Calculated properties

Formula & Symmetry & Case & Theory & Remark & Formation enthalpy [eV per atom] \\
\hline
hexagonal Y$_6$CoBiSb & P$\bar{6}$ & - & r²SCAN & - & -0.60 \\
orthorhombic Mg$_4$Ce$_2$PtCu & Amm2 & - & HSE & doubtful: it includes the strain energy of another functional's geometry & -0.61 \\
tetragonal TiPd$_5$Cu$_2$ & I4/mmm & - & r2SCAN+SOC & doubtful: it includes the strain energy of another functional's geometry & -0.40 \\
Zr3Nb3Pt2 & R32 & - & HSE & doubtful: it includes the strain energy of another functional's geometry & -0.58 \\
At2Br & C2 & - & rev-vdW-DF2 & doubtful: it includes the strain energy of another functional's geometry & -0.38 \\
trigonal Pt$_2$AuAg$_3$ & P$\bar{3}$m1 & - & GAM & doubtful: it includes the strain energy of another functional's geometry & 0.01 \\
tetragonal Sr$_2$MgZnBi$_4$ & I$\bar{4}$m2 & - & LDA & - & -0.58 \\
VRuNiGa & I-4m2 & - & MACE-MPA-0 (machine-learned potential) & - & -0.32 \\
tetragonal CaAuAl & P4/nmm & - & MS-B86bl & doubtful: it includes the strain energy of another functional's geometry & -0.71 \\
rhombohedral Ir$_2$CoAl$_4$ & R$\bar{3}$m & - & r²SCAN & - & -0.79 \\
orthorhombic Y$_5$Bi$_4$Sb & Immm & - & MACE-MPA-0 (machine-learned potential) & - & -0.96 \\
Hf4Co2Ni2SiGe7 & Cm & - & GGA-PBEsol & - & -0.48 \\
tetragonal LaYMo$_2$O$_8$ & I$\bar{4}$m2 & - & r2SCAN+rVV10 & - & -2.81 \\
orthorhombic Sn$_2$Ge$_5$Se$_5$Te$_2$ & Imm2 & - & PET-MAD-S 1.6 (machine-learned potential) & - & -0.17 \\
tetragonal NbV$_5$C$_4$ & P4/m & - & LDA & - & -0.33 \\
YAgS2 & P2/m & - & GGA-PBEsol & - & -1.38 \\
rhombohedral MgSn$_4$Te$_5$ & R$\bar{3}$m & - & HSE & doubtful: it includes the strain energy of another functional's geometry & -0.40 \\
tetragonal InAg$_3$Ga$_4$S$_8$ & P4/m & - & r²SCAN & - & -0.58 \\
trigonal Ca$_2$MgS$_3$ & P$\bar{3}$m1 & - & HSE & - & -2.06 \\
SrNiGe2 & R-3m & - & BEEF-vdW & doubtful: it includes the strain energy of another functional's geometry & -0.47 \\
monoclinic Cr$_2$Ta$_2$C$_3$ & C2/m & - & LDA & doubtful: it includes the strain energy of another functional's geometry & -0.46 \\
trigonal CsPbTlBr$_6$ & P312 & - & r²SCAN & - & -1.21 \\
Hf5S8Se2 & C2/m & sheet, 1 layer & PET-MAD-S 1.6+D3(BJ) (machine-learned potential) & - & -1.75 \\
trigonal MnCu$_3$Al$_6$ & P3m1 & - & r²SCAN & - & -0.21 \\